First-principles data

Calculations on Co4Ge2Si2Ta3 [Immm, orthorhombic] (lattice fixed to that of Zr3Co4Ge2Si2) with r2SCAN meta-GGA yield an average nearest-neighbor distance of 2.456 Å and a mean radius of the first coordination shell around the tantalum site of 2.774 Å.
Calculations on AsCrRh [P-62m, hexagonal] (two-up, one-down spin sequence) with GGA-PBEsol yield an average nearest-neighbor distance of 2.488 Å.
With GGA-PBEsol, we obtain for Bi2Cs [Fd-3m, cubic] (lattice fixed to that of RbBi2) an average nearest-neighbor distance of 3.549 Å and a ⟨d⟩ from the Cs site to its 16 NNs of 3.979 Å.
With r2SCAN meta-GGA, we obtain for BrCl4InK4 [Cm, monoclinic] ((001) biaxial strain, ε_∥ = +2.4%, ε_⊥ = 0) an average nearest-neighbor distance of 3.174 Å, a distance from indium to the closest atom in its first coordination shell of 3.200 Å and a maximum first-shell bond length around indium of 3.322 Å.